r2SCAN+U gives CrTiAsO6 (space group P-31c, #163) a mean Bader basin volume (Cr) of 8.1 Å³, a mean Bader basin volume (Ti) of 6.7 Å³, a mean Bader basin volume (As) of 5.8 Å³ and a mean Bader basin volume (O) of 11.3 Å³.

r2SCAN predicts that CeNi2Sn2 (space group I4/mmm) has an absorption of a small sphere in water (400 to 700 nm) of 18 μm²/μm³ and an absorption of a small sphere in water (700 to 1350 nm) of 9.2 μm²/μm³.

r2SCAN predicts that Hf3CrCo8 (space group R3m, #160) has a site moments (Cr) of 3.25 μB.

r2SCAN+rVV10 predicts that SnSeS (space group P63mc, #186) has a formation energy of -0.5 eV/atom.